DFT results

When monoclinic KBaCrS$_{4}$ (#11) is calculated with r2SCAN+rVV10, the volume is 26.4 Å3/atom.